First-principles data

formula & symmetry & theory & result \\
\hline
lanthanum nickel phosphide (La$_{12}$Ni$_6$P) & Im-3 & r²SCAN & elastic constant C$_{11}$ 40.4 GPa; elastic constant C$_{12}$ 31.1 GPa; elastic constant C$_{44}$ 0.3 GPa \\
potassium lithium zinc fluoride (K$_3$LiZn$_2$F$_8$) & P-3m1 & r²SCAN & nearest-neighbour Zn–F distance 1.84 Å; nearest-neighbour Li–F distance 2.05 Å; nearest-neighbour K–F distance 2.47 Å \\
rubidium cadmium neptunium telluride (RbCdNpTe$_3$) & P2$_1$/m & r2SCAN+rVV10 & m$_h$* (∥ b) 0.27 m_e; hole effective mass along a direction 2° from [101] 12 m_e \\
palladium germanide (PdGe$_2$) & Cmce & r²SCAN & EFG V$_{zz}$ (Pd) -3.10 ×10²¹ V/m²; Pd quadrupolar asymmetry parameter η$_Q$ 0.19; Pd quadrupolar coupling constant C$_Q$ (absolute value) 49.4 MHz; highest-frequency Pd NQR line 14.7 MHz \\
potassium thallium niobium chloride (KTlNbCl$_6$) & P-31c & HSE06 & theoretical smallest direct gap 1.57 eV \\
thallium silver bismuth bromide (TlAgBiBr$_5$) & C2/c & r2SCAN+rVV10 & Bader partial charge averaged over Tl sites 0.71 e; Bader partial charge averaged over Ag sites 0.50 e; Bader partial charge averaged over Bi sites 1.53 e; Bader partial charge averaged over Br sites -0.55 e \\
intermetallic Ca$_3$LaBi$_3$ & P2$_1$3 & r2SCAN+rVV10 & elastic constant C$_{11}$ 86.0 GPa; elastic constant C$_{12}$ 20.5 GPa; elastic constant C$_{44}$ 21.3 GPa \\
intermetallic Pa$_3$Hg & P4/mmm & r²SCAN & electronic density of states N(E$_F$) with SO coupling 1.66 per eV per atom \\
BaHfS3 & R-3 & r2SCAN+rVV10 & enthalpy of formation -2.1 eV atom⁻¹ \\
copper aluminum zirconium sulfide (CuAlZrS$_4$) & Imma & r²SCAN & volume 19 Å³ per atom \\
intermetallic Ca$_2$Pd$_6$Sn & P-3m1 & r²SCAN & average interband contribution to Im(ε) in the 800–2500 nm range 33 \\
intermetallic K$_5$AgBi$_2$ & R-3m & r2SCAN+rVV10 & electron effective mass for density of states calculations 0.16 m_e; electron effective density of states (Nc) at 300 K 1.6e+18 per cm³; energy of the next conduction band above the lowest one 1.86 eV; effective hole mass 2.3 m_e; DOS effective mass m*$_{DOS}$ (holes) 5.9 m_e; N$_V$ (300 K) 3.6e+20 per cm³ \\